DFT results

When a 2D slab of silicon monotelluride is calculated with GGA-PBEsol, the ionization potential is 4.49 eV.